According to r2SCAN+rVV10, the reaction O-H* + O-SiH2(NHtBu)* → (O)2SiH2* + tBuNH2 (later ligand exchange; following O-H* + SiH2(NHtBu)2 → O-SiH2(NHtBu)* + tBuNH2; the grafted Si is bonded to one O of the surface) on hydroxylated α-Al2O3 substrate, (0001) face, bridging OH site density 15.3 nm⁻² (1.37 nm² cell) (remark: not checked against measurements; the by-product is still bonded) has a pre-desorption reaction energy (to adsorbed products) of 0.55 eV.
According to HSE, Ir substituting for In (Ir_{In}) in bixbyite In2O3 in Ia-3 (in its lowest form at each charge) (remark: the supercell may bias an open shell's anisotropy; not checked against measurements) has a ΔE^f (q = +1, E_F = E_v, hydrostatic, ΔV/V_0 = -1.5%) of -90 meV, a ΔE^f (q = +1, E_F = E_v, hydrostatic, ΔV/V_0 = +1.5%) of 88 meV, a strain-induced change in formation energy of the defect in charge state +1 with the Fermi level at the valence band maximum, most favourable orientation, (001) biaxial strain of -2% of -124 meV, a strain-induced change in formation energy of the defect in charge state +1 with the Fermi level at the valence band maximum, most favourable orientation, (001) biaxial strain of +2% of 130 meV, a formation energy at -1% strain under [110] uniaxial stress relative to the unstrained crystal, charge state +1, energetically most favourable orientation, Fermi level at the valence band maximum of -26 meV and a formation energy at +1% strain under [110] uniaxial stress relative to the unstrained crystal, charge state +1, energetically most favourable orientation, Fermi level at the valence band maximum of 18 meV.
At the rev-vdW-DF2 level, the reaction Co(NO)* → Co* + NO* on Co/Si-terminated CoSi(100) precovered with 15.4 Si per nm² (1.17 nm² cell) (remark: the surface itself rearranges; the program warned about an electronic state; the layer rearranges into a higher form than its reference, and a lower one may exist) shows a d_TS(Co-N), breaking bond of 2.76 Å, an imaginary frequency of the transition state (magnitude, rigid slab) of 247 cm⁻¹, a net Bader charge on the adsorbate in the activated complex of -2.25 e and a ZPE(TS) − ZPE(reactant state) of -0.04 eV.
According to r²SCAN, an O atom (bonded to 1 In and 3 Zn; 2.75 Å from the defect) at an O vacancy holding two H (charge 0; as two H on metals; the missing O was bonded to 2 In and 2 Zn; nearest metals Zn at 1.9 Å, In at 2.1 Å, In at 2.2 Å, Zn at 3.0 Å and Zn at 3.3 Å) in a-InZnO (In:Zn = 1:2) (remark: such values missed their lab check; a learned potential made the glass) has a ¹⁷O quadrupole coupling C_Q (eQV_zz/h) of -2.40 MHz and an asymmetry η_Q of the quadrupole coupling tensor of 0.73.